Computed values

Compound  Case  Functional  Remark  Core-level Si 2p3/2 binding energy (from the vacuum level of the adsorbate-free surface, calibrated to one measured line) [eV]  Core-level Si 2p3/2 binding-energy shift (relative to the substrate's own line) [eV]
bare Si(111), with adatoms and rest atoms (2×2)  surface Si atom (bonded to 3 Si, and to In of the adsorbate; 1.1 Å below the adsorbate-free surface's top heavy atom) beside reacted InMe3 (split into CH3In (on Si) and 2 × CH3 (on Si)), coverage 0.65 per nm²  HSE06 ΔSCF on r2SCAN+rVV10 geometries  its lab check passed, but had no case like this; the real surface's full reconstruction is left out; other products may be lower  103.58  -0.52